We ran r²SCAN on Ca2MgAsClI2 [Pm] and found that its mean distance between the Ca site and its first-shell neighbors is 2.934 Å.